Simulation summary

compound; case; method; remark; result
interstitial oxygen near the interface between amorphous HfO2 and the underlying amorphous SiO2; site in a-SiO2 at 4.0 Å from interface no. 1, bound to 2 O in the +2 state and to 3 Hf in the -2 state; TASK; "one site in one model; a metastable level in HSE06; the defect moves or rebonds away from this site; not converged with the cell's size; its depth differs with its charge; the same calculation in HSE06 missed its lab check"; (-1/-2) charge transition level above the a-HfO2 VBM 0.36 eV
an O vacancy near the interface of amorphous HfO2 on amorphous Al2O3; 4.1 Å into the amorphous Al2O3 from interface 1, at a site bonded to 3 Al; HSE06; "one site in one model; a nearby site is lower; a lower state of another sort isn't counted; a lower structure may be missing; this method missed its lab check"; "(+2/0) charge transition level above the a-HfO2 VBM 3.93 eV; energy from the +2/0 transition level up to the amorphous HfO2 CBM 1.62 eV; (+2/0) charge transition level above the a-Al2O3 VBM 3.92 eV; energy from the +2/0 transition level up to the amorphous Al2O3 CBM 1.51 eV"
As-vacancy defect near the interface between HfO2 and GaAs(110); at 7.1 Å into GaAs off interface 1, the GaAs (110) upper face bordering HfO2, with bonds to 4 Ga; HSE06; "one site in one model; one charge is only metastable; this method missed its lab check"; "(+2/+1) charge transition level above the a-HfO2 VBM 3.08 eV; energy from the +2/+1 transition level up to the amorphous HfO2 CBM 2.48 eV"
O interstitial near the amorphous HfO2/monolayer WSe2 interface; 0.1 Å into the monolayer WSe2 from interface 1, bonded to 1 Hf + 1 Se at charge 0, bonded to 3 Hf at charge -2; HSE06+D3(BJ); "one site in one model; one charge is only metastable; includes a wider rearrangement of the stack; the defect moves or rebonds away from this site; not converged with the cell's size; its depth differs with its charge; this method missed its lab check"; "(-1/-2) charge transition level above the a-HfO2 VBM 1.11 eV; energy from the -1/-2 transition level up to the amorphous HfO2 CBM 4.44 eV"